Computed values

With PET-OMAD-S (machine-learned potential), we obtain for a neutral C interstitial in HfAs [R3m] (28-atom cell, Hf-rich) a formation energy E_f of 2.57 eV.
Calculations on a neutral yttrium-site vacancy (VY) (next to 3 S and 3 Se) in Y6Se2S3 [P-1] (33-site supercell, all Δμ = 0 relative to the elemental phases) with HSE06 (remark: doubtful: it includes the strain energy of another functional's geometry) yield a formation energy E_f of 1.39 eV.
Calculations on a neutral magnesium-site vacancy (VMg) in MgPdGa [I4mm] (27-site supercell, all Δμ = 0 relative to the elemental phases) with SCAN+rVV10 (remark: doubtful: it includes the strain energy of another functional's geometry) yield a formation energy E_f of 1.71 eV.
With PBEsol, we obtain for a neutral germanium-on-vanadium antisite defect (Ge_V) in Ti2VGe2 [P4/mbm] (30-site supercell, all Δμ = 0 relative to the elemental phases) a formation energy E_f of 1.50 eV.
Calculations on a neutral Cu vacancy in PdCuZnAl [P4mm] (32-atom cell, from the pure elements) with HSE06 (remark: doubtful: it includes the strain energy of another functional's geometry) yield a formation energy E_f of 0.61 eV.
With SOGGA, we obtain for a neutral ruthenium-on-tungsten antisite defect (RuW) in W2Ru5Ir [I4/mmm] (32-site supercell, all Δμ = 0 relative to the elemental phases) (remark: doubtful: it includes the strain energy of another functional's geometry) a formation energy E_f of 1.18 eV.
With GAM, we obtain for a neutral Co-on-Mg antisite in MgTi2Ir2Co2Al [P-4m2] (32-atom cell, from the pure elements) (remark: doubtful: it includes the strain energy of another functional's geometry) a formation energy E_f of 0.55 eV.
Calculations on a neutral vanadium-site vacancy (v_V) (site 1 of 2) in ordered VMn2Ge0.5Si0.5 [P4/mmm] (32-site supercell, all Δμ = 0 relative to the elemental phases) with MACE-MPA-0 (machine-learned potential) yield a formation energy E_f of 2.66 eV.
With mBEEF, we obtain for a neutral ruthenium-site vacancy (VRu) in Mo2RuAl5 [P4/mmm] (32-site supercell, all Δμ = 0 relative to the elemental phases) (remark: doubtful: it includes the strain energy of another functional's geometry) a formation energy E_f of 0.66 eV.
Calculations on a neutral palladium-on-lanthanum antisite defect (PdLa) in La2Pd3InSi4 [P-4m2] (30-site supercell, all Δμ = 0 relative to the elemental phases) with HSE06 (remark: doubtful: it includes the strain energy of another functional's geometry) yield a formation energy E_f of 3.93 eV.
With r2SCAN, we obtain for a neutral yttrium-site vacancy (VY) (site 2 of 2) in ordered YSc0.5In0.5N2 [C2/m] (32-site supercell, all Δμ = 0 relative to the elemental phases) a formation energy E_f of 9.09 eV.
With PBEsol, we obtain for a neutral nickel-site vacancy (VNi) (site 1 of 2) in Mg5CuNi2O8 [P4/mmm] (32-site supercell, all Δμ = 0 relative to the elemental phases) (remark: doubtful) a formation energy E_f of 0.06 eV.
With PET-OMat-S (machine-learned potential), we obtain for a neutral Ba-on-Ca antisite in BaCaSb [P4/nmm] (24-atom cell, from the pure elements) a formation energy E_f of 0.44 eV.
Calculations on a neutral tellurium-site vacancy (VTe) (site 1 of 3) in ordered ZnS0.125Se0.125Te0.75 [Pmm2] (32-site supercell, all Δμ = 0 relative to the elemental phases) with MACE-MPA-0+D3(BJ) (machine-learned potential) yield a formation energy E_f of 3.16 eV.
With PBEsol, we obtain for a neutral iridium-site vacancy (VIr) in MgTiIrRh [F-43m] (32-site supercell, all Δμ = 0 relative to the elemental phases) a formation energy E_f of 2.67 eV.
Calculations on a neutral Cr interstitial in TlCrOsO6 [P312] (27-atom cell, from the pure elements) with LDA (remark: doubtful: it includes the strain energy of another functional's geometry) yield a formation energy E_f of -2.76 eV.